Calculated properties

* Pd-Al compound Pd2Al5 in C2/c: r2SCAN free-carrier plasma energy without interband screening 4.49 eV, unscreened plasma energy (minimum over polarisation directions) 3.91 eV, lowest plasmon energy ħω_pl 16.67 eV, solar absorptance α_s (opaque) 40 %, visible light transmission (VLT) through a 10 nm film 17 %, width of the hyperbolic region 0.00 eV
* Pd-Au-Al compound PdAuAl in P-1: r2SCAN free-carrier plasma energy without interband screening 6.05 eV, unscreened plasma energy (minimum over polarisation directions) 5.28 eV, plasmonic quality factor −ε_1/ε_2 at 633 nm 0.48, solar absorptance α_s (opaque) 34 %, visible light transmission (VLT) through a 10 nm film 31 %, width of the hyperbolic region 0.00 eV
* palladium tin bismuth arsenide Pd7SnBi2As2 in I4/mmm: r2SCAN free-carrier plasma energy without interband screening 4.38 eV, unscreened plasma energy (minimum over polarisation directions) 1.59 eV, lowest plasmon energy ħω_pl 14.04 eV, plasmonic quality factor −ε_1/ε_2 at 633 nm 0.62, solar absorptance α_s (opaque) 32 %, visible light transmission (VLT) through a 10 nm film 21 %
* Co-Pt compound Co2Pt in Cmcm: r2SCAN free-carrier plasma energy without interband screening 5.40 eV, unscreened plasma energy (minimum over polarisation directions) 5.23 eV, plasmonic quality factor −ε_1/ε_2 at 633 nm 0.37, solar absorptance α_s (opaque) 31 %, visible light transmission (VLT) through a 10 nm film 14 %, width of the hyperbolic region 0.00 eV
* Sr-Au-In compound Sr2Au3In in Fmmm: r2SCAN free-carrier plasma energy without interband screening 4.41 eV, unscreened plasma energy (minimum over polarisation directions) 3.97 eV, lowest plasmon energy ħω_pl 8.18 eV, plasmonic quality factor −ε_1/ε_2 at 633 nm 0.82, solar absorptance α_s (opaque) 36 %, visible light transmission (VLT) through a 10 nm film 43 %
* Li-Ni-Cu-Ga compound Li4NiCuGa2 in P-4m2: r2SCAN free-carrier plasma energy without interband screening 6.62 eV, unscreened plasma energy (minimum over polarisation directions) 6.23 eV, lowest plasmon energy ħω_pl 13.77 eV, plasmonic quality factor −ε_1/ε_2 at 633 nm 1.2, solar absorptance α_s (opaque) 22 %, visible light transmission (VLT) through a 10 nm film 39 %
* NiRu2Al3 in Cmmm: r2SCAN free-carrier plasma energy without interband screening 5.00 eV, unscreened plasma energy (minimum over polarisation directions) 4.15 eV, plasmonic quality factor −ε_1/ε_2 at 633 nm 0.08, solar absorptance α_s (opaque) 45 %, visible light transmission (VLT) through a 10 nm film 33 %, average interband contribution to Im(ε) in the 800–2500 nm range 21
* Sc-Hf-Fe compound ScHf5Fe6 in Immm: r2SCAN free-carrier plasma energy without interband screening 3.99 eV, unscreened plasma energy (minimum over polarisation directions) 3.90 eV, lowest plasmon energy ħω_pl 16.19 eV, solar absorptance α_s (opaque) 49 %, visible light transmission (VLT) through a 10 nm film 21 %, width of the hyperbolic region 0.00 eV
* Nb4AuC2As in P-6m2: r2SCAN free-carrier plasma energy without interband screening 3.27 eV, unscreened plasma energy (minimum over polarisation directions) 2.70 eV, lowest plasmon energy ħω_pl 19.83 eV, plasmonic quality factor −ε_1/ε_2 at 633 nm 0.11, solar absorptance α_s (opaque) 42 %, visible light transmission (VLT) through a 10 nm film 25 %
* Ti-Tc-Ga compound Ti2TcGa in P4/mmm: r2SCAN free-carrier plasma energy without interband screening 3.04 eV, unscreened plasma energy (minimum over polarisation directions) 2.91 eV, lowest plasmon energy ħω_pl 15.90 eV, solar absorptance α_s (opaque) 45 %, visible light transmission (VLT) through a 10 nm film 14 %, width of the hyperbolic region 0.00 eV
* Zr-Rh-In compound ZrRhIn in P-62m: r2SCAN free-carrier plasma energy without interband screening 2.56 eV, unscreened plasma energy (minimum over polarisation directions) 2.07 eV, lowest plasmon energy ħω_pl 13.51 eV, solar absorptance α_s (opaque) 47 %, visible light transmission (VLT) through a 10 nm film 17 %, width of the hyperbolic region 0.00 eV
* Mn5Ge in Cmmm: r2SCAN free-carrier plasma energy without interband screening 3.69 eV, unscreened plasma energy (minimum over polarisation directions) 3.28 eV, lowest plasmon energy ħω_pl 16.56 eV, solar absorptance α_s (opaque) 45 %, visible light transmission (VLT) through a 10 nm film 25 %, width of the hyperbolic region 0.00 eV
* Sr-Ag-Au-Zn compound Sr2AgAu6Zn in C2/m: r2SCAN free-carrier plasma energy without interband screening 4.16 eV, unscreened plasma energy (minimum over polarisation directions) 3.41 eV, plasmonic quality factor −ε_1/ε_2 at 633 nm 0.40, solar absorptance α_s (opaque) 38 %, visible light transmission (VLT) through a 10 nm film 30 %, width of the hyperbolic region 0.00 eV
* SnSbAs2 in Cm: r2SCAN+rVV10 free-carrier plasma energy without interband screening 7.41 eV, unscreened plasma energy (minimum over polarisation directions) 2.77 eV, lowest plasmon energy ħω_pl 16.54 eV, plasmonic quality factor −ε_1/ε_2 at 633 nm 0.27, solar absorptance α_s (opaque) 27 %, visible light transmission (VLT) through a 10 nm film 12 %
* Zr-Mo-Al compound Zr4MoAl3 in P4/mmm: r2SCAN free-carrier plasma energy without interband screening 2.24 eV, unscreened plasma energy (minimum over polarisation directions) 1.52 eV, lowest plasmon energy ħω_pl 16.24 eV, solar absorptance α_s (opaque) 41 %, visible light transmission (VLT) through a 10 nm film 16 %, width of the hyperbolic region 0.00 eV
* Pd-Cu-Au compound Pd4Cu4Au in I4/mmm: r2SCAN free-carrier plasma energy without interband screening 6.49 eV, unscreened plasma energy (minimum over polarisation directions) 6.27 eV, plasmonic quality factor −ε_1/ε_2 at 633 nm 0.67, solar absorptance α_s (opaque) 31 %, visible light transmission (VLT) through a 10 nm film 29 %, width of the hyperbolic region 0.00 eV
* rock-salt TmAs in Fm-3m: r2SCAN free-carrier plasma energy without interband screening 2.02 eV, lowest plasmon energy ħω_pl 11.62 eV, solar absorptance α_s (opaque) 63 %, visible light transmission (VLT) through a 10 nm film 39 %, average interband contribution to Im(ε) in the 800–2500 nm range 5.1
* barium palladium tantalum oxide Ba2PdTaO6 in Fm-3m: r2SCAN free-carrier plasma energy without interband screening 2.66 eV, lowest plasmon energy ħω_pl 1.35 eV, optical transparency window width ΔE above the plasmon 0.81 eV, solar absorptance α_s (opaque) 69 %, visible light transmission (VLT) through a 10 nm film 83 %, average interband contribution to Im(ε) in the 800–2500 nm range 4.7
* barium magnesium zinc silicide Ba2MgZn4Si3 in P-4m2: r2SCAN free-carrier plasma energy without interband screening 3.34 eV, unscreened plasma energy (minimum over polarisation directions) 1.90 eV, lowest plasmon energy ħω_pl 12.11 eV, solar absorptance α_s (opaque) 48 %, visible light transmission (VLT) through a 10 nm film 21 %, width of the hyperbolic region 0.28 eV
* Ir-Zn-Ga compound Ir2Zn2Ga in P4/mbm: r2SCAN free-carrier plasma energy without interband screening 4.69 eV, unscreened plasma energy (minimum over polarisation directions) 2.70 eV, lowest plasmon energy ħω_pl 14.86 eV, onset of interband transitions 0.39 eV, solar absorptance α_s (opaque) 47 %, visible light transmission (VLT) through a 10 nm film 29 %
* Sr-Sc-Al compound SrScAl4 in F-43m: r2SCAN free-carrier plasma energy without interband screening 4.17 eV, lowest plasmon energy ħω_pl 13.56 eV, solar absorptance α_s (opaque) 40 %, visible light transmission (VLT) through a 10 nm film 16 %, average interband contribution to Im(ε) in the 800–2500 nm range 35
* Ti-Ir-Al compound Ti2IrAl3 in P6_3/mmc: r2SCAN free-carrier plasma energy without interband screening 2.56 eV, unscreened plasma energy (minimum over polarisation directions) 2.25 eV, lowest plasmon energy ħω_pl 18.69 eV, plasmonic quality factor −ε_1/ε_2 at 633 nm 0.06, solar absorptance α_s (opaque) 44 %, visible light transmission (VLT) through a 10 nm film 23 %
* TaB3 in C2/m: r2SCAN free-carrier plasma energy without interband screening 5.65 eV, unscreened plasma energy (minimum over polarisation directions) 5.18 eV, plasmonic quality factor −ε_1/ε_2 at 633 nm 0.19, solar absorptance α_s (opaque) 38 %, visible light transmission (VLT) through a 10 nm film 25 %, width of the hyperbolic region 0.00 eV
* Sr-Rh-Ga compound SrRh2Ga3 in P6/mmm: r2SCAN free-carrier plasma energy without interband screening 4.55 eV, unscreened plasma energy (minimum over polarisation directions) 3.60 eV, lowest plasmon energy ħω_pl 14.36 eV, solar absorptance α_s (opaque) 44 %, visible light transmission (VLT) through a 10 nm film 35 %, width of the hyperbolic region 0.00 eV